Simulation summary

Formula	Space group	Case	Theory	Average nearest-neighbor distance ⟨dNN⟩ [Å]	Height difference between the highest and lowest nuclei in the film [Å]	Shortest interatomic contact [Å]
monoclinic HfO2	P21/c	(010) surface, 5.2 Å film	PBEsol	1.957	4.102	1.906
CoNiF4	Cmmm	(010) surface plane, 13.3 Å thin film	PBE	2.013	12.69	1.974
anti-CdI2-type dititanium oxide	-	(11-20) surface plane, 4.5 Å thin film	PBE	1.989	2.819	1.935